First-principles data

formula	system	theory	remark	result
hydroxylated Al2O3(0001) facet (alpha phase, bridge-site OH at 15.3 per nm²)	etch step *Al + *OH + HF(g) + HF(g) → *Al-F + HF(g) + H2O(g) (HF turning OH into H2O, with a second HF as the proton's relay), 1.37 nm² cell	r2SCAN+rVV10	not checked against measurements; a surface atom is also pulled from its site	E_rxn, isolated reactants to isolated products 1.73 eV; ΔE_rxn (separated reactants → adsorbed products, before desorption) -0.58 eV
SiH2I2* dissociation to SiHI2* + H* on the (110) face of Si-terminated Mo3Si carrying 3.7 N(CH3)2 per nm²	1.35 nm² cell	optB88-vdW//rev-vdW-DF2	not checked against measurements; the layer rearranges into a higher form than its reference, and a lower one may exist; the search may have missed a lower arrangement of the layer	ΔE of reaction with adsorbates at infinite separation -0.04 eV
surface reaction Ru(CH3CH(CH2)CH3)F4(ads) + H(ads) → RuF4(ads) + CH3CH(CH3)CH3(ads) on Al/Ru-terminated RuAl(110)	-	optB88-vdW//rev-vdW-DF2	this method puts whole depositions too far uphill	ΔE of reaction with adsorbates at infinite separation -0.46 eV
HCOOH* → HCO* + OH* on the Ir(211) surface with 1.6 (Cp) nm⁻² preadsorbed	1.82 nm² cell	r2SCAN+rVV10//rev-vdW-DF2	not checked against measurements	ΔE of reaction with adsorbates at infinite separation -0.92 eV
glassy Al3O3N	reaction Al-O + NH3 → Al-NH2 + H-O of one molecule with one Al-O bond, at one 1.77 Å bond picked as typical, with the attacked Al bonded to 3 O and 1 N, and the leaving O to 3 Al at angles of 112° and 114° to the bond	PBE0-D3(BJ) on r2SCAN+rVV10 geometries	the same calculation in r2SCAN+rVV10 missed its lab check on reaction energies; a learned potential made the glass; other bonds change too; the search is unsure in glasses with a metal; the attacked bond doesn't fully break	ΔrE relative to the infinitely separated molecule and glass, negative if exoergic 1.96 eV
reaction of Rh(acac)2* with O* to form Rh(CH3C(O)CHC(CH2)O)(acac)* and OH* on the Rh(100) surface	acac: acetylacetonate	RPBE//rev-vdW-DF2	this method puts whole depositions too far uphill	ΔE of reaction with adsorbates at infinite separation -0.60 eV
reaction AlH(N(CH3)2)2* → AlH(N(CH3)2)* + N(CH3)2* on Al-terminated NiAl(100)	-	r2SCAN+rVV10//rev-vdW-DF2	this method puts whole depositions too far uphill	ΔE of reaction with adsorbates at infinite separation 0.00 eV
SiFCH3_ad → CH3_ad + SiF_ad on ZrSi2(021) (Si-term., c < a < b)	-	rev-vdW-DF2	not checked against measurements	ΔE of reaction with adsorbates at infinite separation -0.55 eV
the reaction SiCl2N(CH3)2* → N(CH3)2* + SiCl2* on Co/Si-terminated CoSi2(110)	-	RPBE//rev-vdW-DF2	not checked against measurements	ΔE of reaction with adsorbates at infinite separation -0.02 eV
CH3CHCH(ads) → CH3CCH(ads) + H(ads) on Al/Cu-terminated η2-CuAl(001) in the b < c < a axis setting	-	r2SCAN+rVV10//rev-vdW-DF2	not checked against measurements	ΔE of reaction with adsorbates at infinite separation 0.33 eV
reaction Si2H6* → 2 SiH3* on Ni/Si-terminated NiSi(111) precovered with 1.9 acac per nm²	1.54 nm² cell, acac: acetylacetonate	r2SCAN+rVV10//rev-vdW-DF2	not checked against measurements	ΔE of reaction with adsorbates at infinite separation -1.39 eV
hydroxylated anatase TiO2(001) (4.7 terminal OH nm⁻²)	reaction O-H* + SiH(NMe2)3 → O-SiH(NMe2)2* + HNMe2 (first ligand exchange), 1.28 nm² cell	r2SCAN+rVV10	not checked against measurements	energy of reaction between isolated reactants and isolated products -1.09 eV; energy of the separated products relative to the separated reactants, at the best site found -1.20 eV; ΔE_rxn from the separated reactants to the adsorbed products, prior to desorption -1.23 eV; energy required to desorb the gaseous product 0.14 eV
loss of one I atom from adsorbed Hf(NH)I3 to the Hf/N-terminated HfN(100) surface, leaving Hf(NH)I2* and I*	-	r2SCAN+rVV10//rev-vdW-DF2	this method puts whole depositions too far uphill	ΔE of reaction with adsorbates at infinite separation 0.36 eV
cyclo[CH(SiI2)CHCHCHCH]* ⟶ cyclo[CH(SiI)CHCHCHCH]* + I* on Mo5Si3(110) with Si termination	-	rev-vdW-DF2	not checked against measurements; a bond is so stretched that an adsorbate may be little more than its pieces	ΔE of reaction with adsorbates at infinite separation -0.81 eV
the reaction C2H6* → C2H5* + H* on Al-terminated D023-ZrAl3(110)	-	r2SCAN+rVV10//rev-vdW-DF2	not checked against measurements	ΔE of reaction with adsorbates at infinite separation 0.17 eV
amorphous SiO2 with 4.1×10¹⁴ OH/cm²	reaction O-H* + O-AlBr2* → (O)2AlBr* + HBr (later ligand exchange; following O-H* + AlBr3 → O-AlBr2* + HBr; the grafted Al is bonded to one O and one OH of the surface), 1.45 nm² cell	ωB97M-V//r2SCAN+rVV10 with a CCSD(T) cluster correction	not checked against measurements; one patch of a glass that a learned potential made; other bonds change too	net reaction energy to the desorbed, separated products 1.76 eV; ΔE(ads. products), pre-desorption reaction energy 1.06 eV; energy required to desorb the gaseous product 0.69 eV
reaction Ru(CH2CHCHCH2)(PhEt)* + O* → Ru(CH2CHCHCH2)* + cyclo[C(CH2CH3)(O)CHCHCHCHCH]* on Ru(0001)	PhEt: ethylbenzene	rev-vdW-DF2	this method puts whole depositions too far uphill; a bond is so stretched that an adsorbate may be little more than its pieces	ΔE of reaction with adsorbates at infinite separation 0.50 eV
surface reaction SiH3Cl* → SiH3* + Cl* over CoSi(100) (Co/Si termination) at a Me-amd coverage of 3.2 per nm²	1.56 nm² cell, Me-amd: N,N'-dimethylacetamidinate	r2SCAN+rVV10//rev-vdW-DF2	not checked against measurements; the surface itself rearranges; the layer rearranges into a higher form than its reference, and a lower one may exist; it may split as it lands; the layer rearranges into a lower form than its reference; the layer has a lower arrangement that the search missed; the slab's lower magnetic state isn't used	ΔE of reaction with adsorbates at infinite separation -0.92 eV
reaction ScCp3* → ScCp2* + (Cp)* on Sc/Si-terminated ScSi(010) (axes c < a < b)	-	RPBE//rev-vdW-DF2	this method puts whole depositions too far uphill; an adsorbate's ring lies on the surface, and has nearly left its metal	ΔE of reaction with adsorbates at infinite separation -1.09 eV
clean Co(0001)	reaction F* + SiF3* → SiF4 (ligand's removal by a reducing agent's fragment; following SiF4 → SiF3* + F*; the grafted Si is bonded to one Co of the surface), 0.84 nm² cell	r2SCAN+rVV10	not checked against measurements	net reaction energy to the desorbed, separated products 0.38 eV; ΔE(ads. products), pre-desorption reaction energy 0.71 eV
the reaction NH3* + Cl* → NH2* + HCl* on Si/Ti-terminated Ti5Si3(0001)	-	rev-vdW-DF2	not checked against measurements; the program warned about an electronic state	ΔE of reaction with adsorbates at infinite separation 2.03 eV
reaction H2* → 2 H* on Al-terminated θ-CuAl2(001) precovered with 21.9 H per nm²	1.46 nm² cell	optB88-vdW//rev-vdW-DF2	not checked against measurements; a stray imaginary mode, so a lower structure may lie near; the surface itself rearranges	ΔE of reaction with adsorbates at infinite separation 0.67 eV
glassy Y2O3	reaction Y-O + NH3 → Y-NH2 + H-O of one molecule with one Y-O bond, at one 2.33 Å bond picked for a low product, with the attacked Y bonded to 7 O, and the leaving O to 4 Y at angles of 103°, 132° and 139° to the bond	PBE0-D3(BJ) on r2SCAN+rVV10 geometries	the same calculation in r2SCAN+rVV10 missed its lab check on reaction energies; a learned potential made the glass; other bonds change too; the search is unsure in glasses with a metal; includes a lasting rearrangement of the glass	ΔrE relative to the infinitely separated molecule and glass, negative if exoergic -0.91 eV
bare zinc-blende ZnS(110)	etch step *SH + *SH → *S + H2S(g) (H2S forming from SH and a neighbouring SH; once the site has reacted with 2 HBr), 1.22 nm² cell	RPBE//r2SCAN+rVV10	not checked against measurements; the initial surface may have a lower form	energy change of reaction through to fully separated products 0.46 eV; reaction energy with the adsorbed products as the final state 0.04 eV
Ta(110) with a terrace Cl coverage of 0.8 nm⁻²	etch step *TaCl + *Cl → TaCl2(g) (the Ta is an adatom, and takes Cl from the terrace), 1.23 nm² cell	rev-vdW-DF2//r2SCAN+rVV10	not checked against measurements; its electronic state is in doubt; the product is barely a minimum	reaction energy with the adsorbed products as the final state 0.22 eV
Si0.5Ge0.5(100)-(2×1), with one Cl on each dimer atom	etch step (*Si)2GeCl2 → the surface without it + GeCl2(g) (GeCl2 leaving; once the site has reacted with 1 HCl), at the Ge that starts bonded to Cl at 2.17, Cl at 2.19, Si at 2.41 and Si at 2.43 Å, whose 2.43 Å bond breaks, whose 2.41 Å bond breaks, 1.22 nm² cell	r2SCAN+rVV10	this method missed its lab check on desorption; includes the strain of a crowded layer; one random arrangement of the alloy	rxn energy (to sep. products) 2.13 eV; E_des of the gaseous product 0.58 eV
(111)-oriented silicon in which every top surface atom carries one H atom	etch step (*Si)2SiI2 + I2(g) → (*Si)SiI3 + *SiI (I2 breaking the Si-Si back bond; once the site has reacted with 1 HI), 1.15 nm² cell	rev-vdW-DF2//r2SCAN+rVV10	not checked against measurements; a ligand bridges two atoms, which the equation doesn't show; other bonds change too	ΔE_rxn from isolated reactants to product 1.01 eV
the reaction Ni(tmeda)(CH3)Cl* + H* → Ni(tmeda)Cl* + CH4* on Ni(111)	tmeda: tetramethylethylenediamine	RPBE//rev-vdW-DF2	this method puts whole depositions too far uphill	ΔE of reaction with adsorbates at infinite separation -1.37 eV
decomposition of surface-bound BH3 to surface-bound BH2 and H on Mo(321) with 7.2 coadsorbed Cl atoms per nm²	1.11 nm² cell	RPBE//rev-vdW-DF2	not checked against measurements; the layer rearranges into a higher form than its reference, and a lower one may exist	ΔE of reaction with adsorbates at infinite separation -0.38 eV
scission of surface-bound CNH2 into surface-bound NH2 and a carbon adatom on the Al/Co termination of CoAl(110)	-	optB88-vdW//rev-vdW-DF2	not checked against measurements	ΔE of reaction with adsorbates at infinite separation 0.18 eV
Ge(111), with one Cl on each top Ge atom	etch step (*Ge)GeCl3 + *Ge-Cl → *Ge-*Ge + GeCl4(g), where the two that stay were already bonded before the step (GeCl4 leaving, with a neighbour's Cl; once the site has reacted with 2 HCl), 1.25 nm² cell	HSE06-D3(BJ)//r2SCAN+rVV10	r2SCAN+rVV10 missed its lab check on desorption; includes the strain of a crowded layer	energy change of reaction through to fully separated products 0.43 eV
fragmentation of surface-bound SiI3CH3 into surface-bound CH3 and SiI3 on the silicon-terminated (10-11) face of MoSi2 in its hexagonal form	-	rev-vdW-DF2	not checked against measurements; the surface itself rearranges; an adsorbate has partly split	ΔE of reaction with adsorbates at infinite separation -0.97 eV